Calculated properties

According to r²SCAN, CoPdGa₂ (Fm3̄m, cubic) has a shear modulus of elasticity of 44 GPa and an elastic modulus of 121 GPa.

At the r²SCAN level, Pb₂ReO₄ (Pbam, orthorhombic) shows a B0 of 68 GPa.